DFT results

compound & space group & case & theory & remark & result \\
\hline
tetragonal iron selenide & P4/nmm, #129 & 2D slab, 3 layers & rev-vdW-DF2 & doubtful & average DOS within approximately ±0.2 eV of the Fermi level 0.743 states/eV per atom \\
face-centered cubic gold & - & - & MS2 & - & average DOS within approximately ±0.2 eV of the Fermi level 0.280 states/eV per atom; ⟨vF⟩ 13.56 10⁵ m/s \\
tetragonal CsFe2As2 & I4/mmm, #139 & (101) slab, 7.2 Å film & GGA-PBE & - & average DOS within approximately ±0.2 eV of the Fermi level 0.760 states/eV per atom; spin polarisation near the Fermi level -46.16 %; maximum local spin moment 2.220 μB \\
tetragonal ordered Cs0.5K0.5 & P4/mmm, #123 & (101) slab, 11.7 Å film & WC & - & average DOS within approximately ±0.2 eV of the Fermi level 0.930 states/eV per atom \\
PdNiIn3 & P3m1 & - & GGA-PBE & - & average DOS within approximately ±0.2 eV of the Fermi level 0.304 states/eV per atom \\
TiPdSi2 & P21/m & - & GGA-PBE & - & average DOS within approximately ±0.2 eV of the Fermi level 0.348 states/eV per atom \\
hexagonal MoSiC2 & P63mc, #186 & (11-20) slab, 4.6 Å film & r²SCAN & - & average DOS within approximately ±0.2 eV of the Fermi level 0.310 states/eV per atom \\
Ag2Cd & Immm & (001) surface, 13.5 Å film & optB88-vdW & - & average DOS within approximately ±0.2 eV of the Fermi level 0.308 states/eV per atom \\
tetragonal Ta2VC3 & I4/mmm, #139 & (110) slab, 8.8 Å film & GGA-PBE & - & average DOS within approximately ±0.2 eV of the Fermi level 0.481 states/eV per atom \\
orthorhombic Ta2NbN3 & Amm2, #38 & - & GGA-PBE & - & average DOS within approximately ±0.2 eV of the Fermi level 0.052 states/eV per atom \\
δ′-niobium nitride & P63/mmc, #194 & - & GGA-PBEsol & - & average DOS within approximately ±0.2 eV of the Fermi level 0.210 states/eV per atom; ⟨vF⟩ 4.545 10⁵ m/s \\
tetragonal Co2ZrSi2 & I4/mmm, #139 & (100) slab, 7.4 Å film & r²SCAN & - & average DOS within approximately ±0.2 eV of the Fermi level 0.900 states/eV per atom \\
tetragonal ordered Zr0.5Ti0.5N & P4/mmm, #123 & (110) slab, 4.4 Å film & DFT-LDA & - & average DOS within approximately ±0.2 eV of the Fermi level 0.518 states/eV per atom \\
trigonal Zr2NbC2N & P-3m1, #164 & (10-10) slab, 11.2 Å film & GGA-PBEsol & - & average DOS within approximately ±0.2 eV of the Fermi level 0.374 states/eV per atom \\
TaNb & Cmmm & (010) surface, 13.9 Å film & r²SCAN & - & average DOS within approximately ±0.2 eV of the Fermi level 1.283 states/eV per atom \\
orthorhombic Ru3Pt & Imm2, #44 & (100) slab, 5.4 Å film & GGA-PBEsol & - & average DOS within approximately ±0.2 eV of the Fermi level 1.504 states/eV per atom \\